Computed values

## triclinic C6H22Cl4N2Sn (space group #2)
r2SCAN+rVV10 shifted to the HSE06 gap results
n at 589 nm along the indicatrix axis 8° from the crystallographic c axis: 1.68
refractive index at 589 nm in a direction 19° from the a axis: 1.68
n(589 nm) at 24° from the b axis: 1.70

## C9H14N2O2 (space group P-1)
r2SCAN+rVV10 results
electron band mass: 15.00 m₀

## Ba2AcPaAs4 (space group P2/m)
r2SCAN+rVV10 results
Pa–As nearest-neighbor distance: 2.86 Å
Ac–As nearest-neighbor distance: 3.14 Å
Ba–As nearest-neighbor distance: 3.25 Å

## hexagonal IrFeCr (space group #187)
r²SCAN results
unscreened intraband plasma energy: 2.82 eV
minimum principal-axis bare plasma energy ħω_p,min: 2.37 eV
solar-weighted absorptance of an optically thick sample: 39 %
daylight transmission at 10 nm thickness: 11 %
hyperbolic bandwidth: 0.00 eV
average interband contribution to Im(ε) in the 800–2500 nm range: 36

## tetragonal Cu2Zr2GeSiAs2 (space group #115)
r²SCAN results
Cu–As nearest-neighbor distance: 2.50 Å
Ge–Si nearest-neighbor distance: 2.60 Å
Zr–As nearest-neighbor distance: 2.78 Å

## orthorhombic CoSr2TlO5 (space group #36)
r2SCAN+U results
density of states effective mass for electrons: 0.58 m₀
effective conduction band density of states (300 K): 1.1e+19 cm⁻³
energy of the next same-spin conduction band above the lowest conduction band: 0.18 eV
m_h*: 5.2 m₀
hole density-of-states effective mass: 7.1 m₀
N_v at 300 K: 4.7e+20 cm⁻³

## trigonal ZnCuF6 (space group #163)
r²SCAN results
Cu–F nearest-neighbor distance: 1.84 Å
Zn–F nearest-neighbor distance: 1.96 Å

## Ti4BCl6 (space group P-421m)
r2SCAN+U shifted to the HSE06 gap results
refractive index perpendicular to the c axis at 589 nm: 2.63
index of refraction along c at a wavelength of 589 nm: 2.17

## tetragonal InCu2Yb2 (space group #127)
r²SCAN results
remark: One compound that might be among its lowest competing phases, Yb28In11 (structure by analogy, space group Imm2, with 39 atoms in its primitive cell), went uncalculated, so the energy above the hull may be too low
E_above_hull: 19 meV atom⁻¹

## Sr2BiFeO6 (space group I4/m)
r2SCAN+SOC results
magnetocrystalline anisotropy constant: -1.18 MJ/m³
anisotropy energy E_ani: -0.97 meV per magnetic atom

## triclinic C12H8O4N2 (space group #2)
r2SCAN+rVV10 shifted to the HSE06 gap results
calculated blueshift of the absorption onset from the bandgap: 0.26 eV
direct absorption edge (α = 10 μm⁻¹): 3.67 eV
linear absorption coefficient (direct transitions, 589 nm): 0.00 per μm
ideal solar cell efficiency for a 0.5 μm thick absorber with direct absorption only: 0.8 %

## rhombohedral SrGa3B4O12 (space group #155)
r²SCAN results
enthalpy of formation: -2.39 eV/atom